Calculated properties

NH2 on Cp-precovered Ru(10-15) (1.8 Cp/nm²), supercell area of 1.69 nm² / rev-vdW-DF2 / adsorbate net charge from Bader charge analysis -0.36 e / work function change upon adsorption, ΔΦ -0.19 eV / highest-frequency harmonic mode of the adsorbate 3438 cm⁻¹
CH3O on acac-precovered Mo(321) (1.8 acac/nm²), 1.67 nm² cell, acac: acetylacetonate / rev-vdW-DF2 (remark: the layer has a lower arrangement that the search missed) / adsorbate net charge from Bader charge analysis -0.60 e / work function change upon adsorption, ΔΦ -0.09 eV / highest-frequency harmonic mode of the adsorbate 2985 cm⁻¹
H adatom on N(CH3)2-precovered, Si-terminated Mo3Si(110) (3.7 N(CH3)2 per nm²), supercell area of 1.35 nm² / rev-vdW-DF2 (remark: the search may have missed a lower arrangement of the layer) / adsorbate net charge from Bader charge analysis -0.38 e / work function change upon adsorption, ΔΦ -0.01 eV / highest-frequency harmonic mode of the adsorbate 1300 cm⁻¹